Within DFT-HSE06, ZrPbTl3Te4I (P2_1/c, monoclinic) is found to have a computed minimum vertical gap between the valence and conduction bands of 0.98 eV and a computed electronic band gap Eg with SOC included of 0.58 eV.
The (511) surface plane of Fe-Ni-Cu compound Fe2Ni3Cu (Cmmm, orthorhombic) was studied in DFT-r2SCAN, where its surface energy σ equals 2.23 J m-2.
titanium niobium molybdenum carbide (TiNb6MoC8) (Fm-3m, cubic) (spin-orbit: if heavy) was studied in linear response in r2SCAN, where its electron-phonon mass enhancement parameter λ equals 0.85.
KAlTi7O16 (Pm) was studied in B3LYP, where its atomic volume equals 15.6 Å³/atom.
MoTa2SnSe3S3 (P-1, triclinic) was studied in r2SCAN, of the electrons alone, at long wavelengths, where its birefringence magnitude equals 0.567 and its index of refraction equals 3.710.
copper beryllium aluminum sulfide (CuBe2AlS4) (I-4, tetragonal) (temperature: 300) was studied in DFT-HSE06, where its HSE06 κph(300 K) along the crystallographic c axis from the Peierls–Boltzmann equation equals 14.85 W/m-K.
RhAsSe (Pmn2_1, orthorhombic) was studied in r2SCAN+rVV10, where its shear modulus equals 80 GPa and its E-modulus equals 202 GPa.
GeAs2Te4 (R-3m, rhombohedral) was studied in r2SCAN+D4, where its computed E_gap equals 0.28 eV.
V3Ni2BiK2O12 (I4_1/acd, tetragonal) was studied in r2SCAN+U, where its atomic volume equals 12.7 Å³/atom.
Within DFT-r2SCAN, Lu4HfGe2O12 (P-1) is found to have a κL along a at room temperature (BTE, r2SCAN) of 2.87 W/m-K, a κph(300 K) parallel to b from the Peierls–Boltzmann equation at the r²SCAN level of 3.43 W/m-K, a r2SCAN BTE lattice thermal conductivity along c at room temperature of 3.57 W/m-K, a Λ50 at room temperature (phonon BTE, r2SCAN) of 28.8 nm, a Tr(κL)/3 of the isotopically pure material at room temperature (BTE, r2SCAN functional) of 3.29 W/m-K and a four-phonon contribution to the total scattering rate of heat-carrying phonons at room temperature (BTE, r2SCAN) of 11.2 %.
the Na-In compound NaIn4 (I4/mmm, tetragonal) was studied in DFT-r2SCAN, where its magnetization M equals 0.00 μ_B/atom.
Within r2SCAN+D4, TaW2B3 (Cmcm) is found to have a magnetization M of 0.00 μ_B/atom.
Within DFT-r2SCAN, Cu6SnSb (P-6m2) is found to have an incompressibility of 116 GPa.
the Fe-Co-Pt compound Fe8Co3Pt (I4/mmm, tetragonal) was studied in DFT-r2SCAN, where its maximum local moment m_max equals 3.09 μB, its saturation magnetisation μ_0M_s equals 2.32 T, its magnitude of the spin polarisation P at the Fermi energy equals 11 % and its energy gain of the FM state over the most stable alternative spin configuration equals 83 meV per magnetic atom.
Sc3BN (P3m1) was studied in DFT-r2SCAN, where its ΔHf equals -0.90 eV per atom.
Within DFT-r2SCAN, nickel platinum hydride (NiPt5H2) (P-3m1, trigonal) (spin polarisation off) is found to have a computed E_gap of 0.00 eV.
Within DFT-r2SCAN, the Ba-Ag compound BaAg8 (Cmmm, orthorhombic) is found to have a volumetric mass density of 8.54 g/cm³, an E_hull (compound itself excluded from the hull) of 120 meV/atom, a cohesive energy Ec of 2.77 eV per atom and a DOS(EF) of 0.35 per eV per atom.
neodymium manganese oxide (Nd2Mn2O7) (Cmc2_1, orthorhombic) was studied in r2SCAN+U (remark: 4f moments left out), where its magnetization M equals 0.00 μ_B/atom.
Sr4Ta3O10 (I4/mmm) was studied in r2SCAN, from the Fermi surface, where its average plasma frequency equals 3.73 eV.
AlZnCdCuTe4 (I-4, tetragonal) was studied in a thermal average over PBEsol's bands (fitted to HSE06's, with spin-orbit coupling), where its electron conductivity mass m*c from the HSE06 band structure equals 0.138 m0.
chalcopyrite GaCuTe2 was studied in Boltzmann equation in r2SCAN+rVV10, where its relative coherence contribution to the lattice thermal conductivity at room temperature (BTE, r2SCAN) equals 1.21 %, its κL,max/κL,min at room temperature (r2SCAN, BTE) equals 1.00, its smallest principal value of the lattice thermal conductivity tensor at room temperature from the Boltzmann transport equation with r²SCAN equals 13.14 W/m-K, its average relative linewidth ⟨Γ/ω⟩ at room temperature from the r2SCAN phonon Boltzmann equation equals 1.00 % and its Tr(κL)/3 at room temperature from DFT (r2SCAN) and the Boltzmann transport equation equals 13.15 W/m-K. As measured, it has a thermal conductivity of 0.064 W/(cm K) (chalcopyrite).
chromium titanium oxide (Cr2TiO5) (C2/c, monoclinic) was studied in r2SCAN+U, where its ΔHf equals -2.67 eV per atom.
Within DFT-r2SCAN, ordered Mg0.5Cd0.5I2(101) (I-4, tetragonal) is found to have a surface energy σ of 0.18 J m-2.
Within r2SCAN+rVV10, AsOCl (P2_12_12_1, orthorhombic) is found to have an atomic volume of 20.4 Å³/atom.
Within DFT-r2SCAN, potassium oxide (K6O) (I4/mmm, tetragonal) is found to have a volumetric mass density of 1.10 g/cm³, an E_hull (compound itself excluded from the hull) of 24 meV/atom, a cohesive energy Ec of 1.62 eV per atom and a DOS(EF) of 0.53 per eV per atom.
Within r2SCAN+rVV10, Pr2IBrCl4 (Pm) is found to have a volumetric mass density of 4.64 g/cm³ and an E_hull (compound itself excluded from the hull) of 20 meV/atom.
Within r2SCAN+rVV10, K5O2Br3 (P4/mbm, tetragonal) is found to have a volumetric mass density of 2.68 g/cm³, an E_hull (compound itself excluded from the hull) of 21 meV/atom and a cohesive energy Ec of 3.13 eV per atom.
ZnAg2GeTe4 (I-4, tetragonal) (temperature: 900, bands: hse06, carriers: holes, doping: 19) was studied in strained cells' levels (r2SCAN, without spin-orbit coupling), where its hole deformation potential equals 2.9 eV.
rubidium thorium selenide (Rb4ThSe8) (I-4, tetragonal) was studied in r2SCAN+rVV10, where its atomic volume equals 38.8 Å³/atom.
Within r2SCAN's bands fitted to HSE06's (with spin-orbit coupling), marcasite-type RuP2 is found to have a HSE06+SOC band gap of the bands used of 1.05 eV.
HfV3O9 (Cmc21) was studied in r2SCAN+U (remark: the magnetic order is undecided), where its magnetization M equals 0.00 μ_B/atom.
the Y-Rh compound Y4Rh3 (I-43d, cubic) was studied in DFT-r2SCAN, where its atomic volume equals 22.5 Å³/atom.